Q: What does PBEsol give for Sc4AlInN6 (Pm) (remark: without LO-TO splitting)?
A: The top optical phonon is 671 cm⁻¹.

Task: estimate the SevenNet-l3i5 (machine-learned potential) result for HfSiCSn (P3m1, trigonal) (remark: without LO-TO splitting).
Answer: top optical phonon 927 cm⁻¹